According to r2SCAN+rVV10 shifted to the HSE06 gap, C₁₆H₁₃BrN₂O₃ [Cc, #9] has a static index of refraction (electronic only) of 1.93, a high-frequency dielectric constant ε_∞ of 3.73, a n at 589 nm of 2.07, a long-wavelength birefringence of 0.086, an optical anisotropy Δn (589 nm) of 0.195 and a reciprocal dispersive power of 7.0.
According to DFT-r2SCAN, Cu2TiF8 [C2/m] has an electron effective mass of 14.00 m₀.
At the DFT-r2SCAN level, Pd₂AgAu [I4/mmm, #139] shows an interband imaginary permittivity ε″ at 0.5 eV of 59, an interband imaginary permittivity ε″ at 0.75 eV of 30, an interband imaginary permittivity ε″ at 1 eV of 25, an interband imaginary permittivity ε″ at 1.25 eV of 22, an interband imaginary permittivity ε″ at 1.5 eV of 18 and an interband imaginary permittivity ε″ at 2 eV of 15.
At the DFT-r2SCAN level, V₂W₃Cr₄ [P3̄m1, #164] shows an average net Bader charge per V atom of 0.79 e, an average net Bader charge per W atom of -0.61 e and an average net Bader charge per Cr atom of 0.06 e.